Calculated properties

crystal; symmetry; system; functional; remark; result
Mg interstitial in a-SiO2; -; charge state +1, E_F at midgap, averaged over the lowest-energy site of each cell; DD-PBE0 on r2SCAN geometries; "not checked against measurements; a learned potential made the glass"; solution energy relative to an isolated Mg atom -1.52 eV
clean TaC(100) surface; -; "surface C atom (bonded to 6 Ta; 2.2 Å below the surface's top heavy atom; one of 13 alike)"; r2SCAN ΔSCF on r2SCAN+rVV10 geometries; its lab check passed, but had no case like this; "binding energy E_b of the carbon 1s level with respect to the Fermi energy after calibration to one experimental line 283.35 eV; C 1s relative binding energy (substrate line set to zero) 0.26 eV; initial-state contribution to the C 1s core-level shift relative to the substrate peak 0.19 eV; C 1s core-level shift from the substrate line (final-state part only) 0.07 eV"
hydrogen-modified NiSi(010) (initially bare, 28.3 adsorbed H/nm², Pnma indexing with b as the smallest lattice constant); -; reaction 1/2 H2(g) → H(surface), 1.13 nm² surface cell; r2SCAN+rVV10; "not checked against measurements; a rebuilt layer, which a real surface needn't reach; the starting surface has a lower form"; "mean energy of reaction for building up this coverage from zero -0.15 eV; mean differential reaction energy over the coverage step from 21.3 per nm² to this coverage 0.12 eV"
amorphous SiO2 film surface with an areal OH density of 4.1/nm²; -; Si2H6 adsorbed, 1.45 nm² slab cell, gas phase at 10 Pa; transition-state theory on HSE06-D3(BJ)//r2SCAN+rVV10; "not checked against measurements; one patch of a glass that a learned potential made; the slab has a lower form"; log10 of the equilibrium fractional coverage by the intact molecule at 250 °C, ignoring reactions -5.6
CoSi2; Fm-3m; fluorite-type structure, in shear on (111) along [-1-12], other stresses relaxed; r2SCAN meta-GGA; past the first instability in r2SCAN; "normal strain ε_n across the shear plane at γ = 14% -1.7 %; normal strain ε_n across the shear plane at γ = 17.5% -2.6 %; normal strain ε_n across the shear plane at γ = 21% -3.2 %; normal strain ε_n across the shear plane at γ = 24.5% -3.8 %; normal strain ε_n across the shear plane at γ = 28% -4.9 %; normal strain ε_n across the shear plane at γ = 31.5% -5.2 %"
interstitial F at the coincidence interface of Al3Sc(111) with O-terminated α-quartz SiO2(0001); -; 1 solute per 0.87 nm², 3:4 surface unit cell match, twist angle 30°, SiO2 strain 1.7% and 1.7%; DFT (PBEsol); "not checked against measurements; an idealized interface, with no sites tried inside the SiO2; the partner has distorted; a lower structure may exist"; most negative segregation energy from an interstitial site in bulk Al3Sc (negative if segregation is favoured) -3.29 eV
the reaction Al(N(CH3)2)* + H* → Al* + HN(CH3)2* on Al/Rh-terminated RhAl(110); -; -; RPBE//rev-vdW-DF2; this method puts whole depositions too far uphill; reaction energy E_rxn, non-interacting separate adsorbates 1.07 eV
[Fe(NH3)(H2O)5]³⁺(aq); -; octahedrally coordinated, sextet spin state; B3LYP-D4/C-PCM with 12 explicit outer waters; -; "average Fe–NH3 bond length 2.133 Å; mean Fe–O(H2O) bond length 2.041 Å; H-bond count with outer waters (solute as donor) 11; number of solute–outer water hydrogen bonds with the solute as acceptor 1"
amorphous Ga-Zn oxide (Ga:Zn = 2:1); -; "O atom (bonded to 2 Ga and 1 Zn; 3.49 Å from the defect) at interstitial H (charge -1; as a hydroxyl; nearest metals Ga at 2.5 Å, Ga at 2.5 Å, Zn at 2.9 Å, Ga at 3.0 Å and Ga at 3.2 Å)"; HSE06 on r2SCAN geometries; "such values missed their lab check; a learned potential made the glass; metals trap two of the electrons, and in HSE06 such forms are almost never as stable as charge +1; includes a lasting rearrangement of the glass"; C_Q (e²qQ/h) of ¹⁷O 4.84 MHz
monoclinic zirconium(IV) oxide; -; interstitial C atom (C_i), charge +1, spin 1/2, about C1 symmetry, nucleus: Zr with 7 O at 2.07 to 2.37 Å and 1 C at 2.34 Å, 2.34 Å from the atom with the most spin; DD-PBE0 on HSE06 geometries; "this charge is never the stable one; the isotropic part lacks core polarization"; ⁹¹Zr anisotropic hyperfine coupling constant b (A∥ = a + 2b) -0.61 MHz
O-deficient site (V_O) with 2 H added, close to the a-HfO2/a-InGa3Zn2O8 interface; -; at a depth of 1.4 Å in amorphous InGa3Zn2O8 from interface 1; HISS; "one site in one model; a metastable level in HSE06; the passivant doesn't stay bonded at the defect; includes a wider rearrangement of the stack; the same calculation in HSE06 missed its lab check"; "defect level (+3/+2) above E_V of a-InGa3Zn2O8 1.40 eV; defect level (+1/0) above E_V of a-InGa3Zn2O8 2.72 eV"
amorphous InGaZnO4 (cooled at 3 K/ps); -; O atom (bonded to 1 In, 1 Ga and 1 Zn at 1.87 to 2.04 Å), defect-free, quenched sample 2; LAK on r2SCAN geometries; "such values missed their lab check; a learned potential made the glass"; C_Q (e²qQ/h) of ¹⁷O 5.30 MHz
Zr–O bond rupture upon OH⁻ attack on the Zr-silicate model compound Zr(OH)3-OSi(OH)3 in aqueous media; -; with 3 extra water molecules treated explicitly, 1 mol L⁻¹ etchant, via hydrolysis; ωB97M-V/C-PCM//B3LYP-D4; "this method missed its lab check; includes the metal's uptake of water; the metal may hold too few waters; forms with a further bridge, which can be much lower, were left out"; "free energy of the pre-reaction complex with respect to the isolated reactants at 25 °C -110.0 kJ mol⁻¹; ΔG‡ (Zr–O cleavage, 25 °C, vs. separated reactants) -55.1 kJ mol⁻¹; free energy of the product complex with respect to the isolated reactants at 25 °C -84.6 kJ mol⁻¹"
gas-phase dissociation AsPhCl2 → AsCl2 + Ph; -; -; ωB97M-V//ωB97X-D3(BJ); not checked against measurements; bond dissociation energy (BDE) at 0 K 3.10 eV
interstitial O in amorphous In-Zn oxide (In:Zn = 1:2); -; Fermi level at the conduction band minimum, against ½O2; r2SCAN meta-GGA; "a learned potential made the glass; not checked against measurements, and a related check on crystals missed"; "SD of E_form over sites (charge state 0) 0.20 eV; SD of E_form over sites (charge state -2) 0.42 eV"
interstitial Na solute atom in hydrogen-containing amorphous silicon nitride (SiN:H, 20% H); -; Fermi level at the middle of the band gap; DD-PBE0 on r2SCAN geometries; "not checked against measurements; the glass is a bond-switching model; the guest binds to a flaw of the glass in some cells"; energetically favored charge state 1 e
Si(001)-2x1:Cl; -; "reaction P(SiH3)3(g) + Cl* → P(SiH3)2* + SiH3Cl(g) (exchange with a surface group; the two bonds swap partners) at a surface Ge atom next to Ge, 2.36 nm² surface cell"; transition-state theory on HSE06-D3(BJ)//r2SCAN+rVV10; not checked against measurements; "log10 k_ads→TS (k in s⁻¹) at 800 °C 5.6; log10 k_ads→TS (k in s⁻¹) at 1000 °C 6.2"
the reaction PH* → H* + P* on Al-terminated RuAl(100); -; -; harmonic transition-state theory on r2SCAN+rVV10//rev-vdW-DF2; the same calculation in rev-vdW-DF2 missed its lab check on barriers; "log10 of the forward rate constant in s⁻¹ at 200 °C 10.9; log10 of the forward rate constant in s⁻¹ at 300 °C 11.3; log10 of the forward rate constant in s⁻¹ at 400 °C 11.5; log10 of the backward rate constant in site⁻¹ s⁻¹ at 300 °C and unit coverages 6.2"
gaseous Ga(AsH3); -; name: (arsine)gallium; ωB97M-V without VV10//ωB97X-D3(BJ); not checked against measurements; electronic contribution to the mean static polarizability 14.9 Å^3
monolayer penta-PdS2 (free-standing) containing C_S; -; -; rev-vdW-DF2; "a lower bound, as the guest's own compounds aren't counted; not checked against measurements"; "neutral-defect formation energy (sulfur-rich, C from graphite) 2.49 eV; neutral-defect formation energy (palladium-rich, C from graphite) 2.20 eV"
isolated neutral Ar–Bi diatomic system; -; lowest state found, E_int/V_nn, with V_nn the nuclear repulsion energy; scalar-relativistic r2SCAN; "not checked against measurements; lacks spin-orbit coupling, which matters here"; "interatomic screening function at 2.8 Å separation 9.1e-05; interatomic screening function at 3 Å separation 5.24e-05; interatomic screening function at 3.25 Å separation 2.48e-05; interatomic screening function at 3.5 Å separation 1.06e-05; interatomic screening function at 3.75 Å separation 3.49e-06"
freestanding (001)-oriented rutile TiO2 (P42/mnm) film 10 cation layers thick; -; (2×2) cell, 4 HCl(ads)/84 Å² on each side; r2SCAN on r2SCAN+rVV10 geometries; "not checked against measurements; these methods wrongly put other TiO2 phases below rutile"; total energy minus the energies of bulk rutile (P42/mnm) and isolated HCl at 0 K 50.2 meV per cation
initially bare AlN(10-10) surface at HBr coverage of 2.2 nm⁻²; -; 0.93 nm² surface cell; r2SCAN+rVV10; -; "VBM of the upper half of the slab vs. vacuum -6.80 eV; E_CBM − E_vac for the slab's top half -3.09 eV"
isolated neutral Au–Tl diatomic system; -; lowest electronic state obtained, classical binary collision, repulsive part of the potential only, energy in the centre-of-mass frame; scalar-relativistic CCSD(T); not checked against measurements; "momentum transfer cross-section σ_mt at a collision energy of 100 eV 6.22 Å²; momentum transfer cross-section σ_mt at a collision energy of 300 eV 4.13 Å²"